Simulation summary

* BaAg$_2$In$_2$ (I4/mmm): DFT (r2SCAN) intensity reflection coefficient at 450 nm 55 %, intensity reflection coefficient at 550 nm 59 %, intensity reflection coefficient at 633 nm 64 %, intensity reflection coefficient at 650 nm 66 %
* Ag3CrF8 (C222): r2SCAN+U Bader partial charge averaged over Ag sites 1.10 e, Bader partial charge averaged over Cr sites 2.12 e, Bader partial charge averaged over F sites -0.68 e